* C4H24Cl2N8NiO8Te4 (space group P-1): HSE06 largest spin moment on one atom 1.411 μB
* Cs2MnF4 (space group I4/mmm): r2SCAN+rVV10 largest spin moment on one atom 4.374 μB
* C14H8Fe2N6O4S4 (space group P-1): SCAN largest spin moment on one atom 2.692 μB
* Cd2CrAlO5 (space group Ima2): r2SCAN largest spin moment on one atom 2.830 μB